First-principles data

r2SCAN meta-GGA predicts that SrCu2S2 [#139] (in the BaCu2S2 lattice) has a calculated VBM–CBM gap of 1.23 eV.